Computed values

| Formula | Space group | Theory | Remark | ΔE_mix vs. I4/mcm FeSn2 and I4/mcm FePb2 [meV atom⁻¹] |
|---|---|---|---|---|
| FeSnPb | Ima2 | mBEEF | doubtful: it includes the strain energy of another functional's geometry | 29.72 |